Calculated properties

When ScNbCN (P-6m2) (SL with (m, n) = (2, 2)) is calculated with DFT (LDA), the calculated Eg is 0.0 eV.